First-principles data

ordered Ni5Sn0.5Si0.5 in C2/m, #12; GGA-PBEsol; net moment: 0.1 μB/atom
EuRhSi in P4/nmm, #129; r²SCAN; net moment: 2.5 μB/atom
GdTeSe2O in P4/nmm, #129; r²SCAN; net moment: 1.4 μB/atom
gadolinium oxide fluoride (GdOF) in R-3m, #166; BEEF-vdW; net moment: 2.3 μB/atom
MnAsSe4 in P-1, #2; r²SCAN+SOC; net moment: 0.4 μB/atom
MnO2 in Pnnm, at 4.5 GPa; WC; net moment: 1.0 μB/atom
TiAgCl6 in P-1; GGA-PBEsol; net moment: 0.1 μB/atom
MgCd2Nd in Fm-3m, #225; GGA-PBEsol; net moment: 0.9 μB/atom